DFT results

Calculations on Cs2FCl [R-3m] with DFT (PBEsol) yield a static ε_r of 8.
Calculations on lithium peroxide [P-6m2] with r2SCAN+D3(BJ)-ATM yield a static ε_r of 9.